Calculated properties

At the revPBE+D3(BJ) level, α-alane (AlH3) shows a directional harmonic mean hole mass ⟨1/m_h*⟩⁻¹ of 1.061 mₑ.
At the PBEsol level, Cd2SSe (P-4m2) shows a directional harmonic mean hole mass ⟨1/m_h*⟩⁻¹ of 0.187 mₑ, a G_VRH of 16.24 GPa, a polycrystalline Young's modulus (Hill) of 44.45 GPa, a single-crystal elastic constant C11 of 84.10 GPa and a single-crystal elastic constant C12 of 35.51 GPa.
At the GLLB-SC level, antifluorite Na2S (at 8 GPa) (remark: doubtful) shows a directional harmonic mean hole mass ⟨1/m_h*⟩⁻¹ of 1.296 mₑ.
Experiment gives unstrained OZn (wurtzite, P63mc) a hole mass of 0.59 m_e (single value). According to r2SCAN, cubic OZn (F-43m, no. 216) (-1% biaxial strain in the (001) plane) has a directional harmonic mean hole mass ⟨1/m_h*⟩⁻¹ of 0.500 mₑ, a strain energy per atom of 1.380 meV per atom and an average in-plane stress (tensile positive) of -0.990 GPa.